We ran r²SCAN on WPt6Sn [P4/mmm] and found that its V/N is 15.9 Å3/atom.